{"compound": "Ti3O5", "space_group": "Cm", "expt.": "Ti3O5 (β): density 4.29 g/cm³", "method": "r2SCAN+U", "density [g/cm³]": 3.92, "energy above competing phases [meV/atom]": -8}
{"compound": "hexagonal FeIrO3", "space_group": "No. 194", "system": "element: Fe", "method": "PBEsol+U+V (U and V by linear response)", "largest moment of an atom by PBEsol+U+V [μB]": 3.67}
{"compound": "trigonal GaAl3O6", "space_group": "No. 164", "method": "DFT-r2SCAN", "density [g/cm³]": 4.41, "energy above competing phases [meV/atom]": 278, "cohesive energy [eV/atom]": 5.79}
{"compound": "monoclinic niobium oxide phosphate", "space_group": "No. 9", "method": "DFT-HSE06", "theoretical band gap [eV]": 4.8}
{"compound": "trigonal NaCuCoSe2", "space_group": "No. 156", "method": "DFT-r2SCAN", "density [g/cm³]": 5.11, "energy above competing phases [meV/atom]": 11, "cohesive energy [eV/atom]": 3.53}
{"compound": "cubic Fe5S8", "space_group": "No. 212", "method": "r2SCAN+rVV10", "volume [Å³ per atom]": 18}
{"compound": "CsCl-type MgPd", "method": "DFT-r2SCAN", "theoretical band gap [eV]": 0.0}
{"compound": "tetragonal Nb2Mn", "space_group": "No. 139", "method": "DFT-r2SCAN", "formation energy [eV per atom]": 0.1}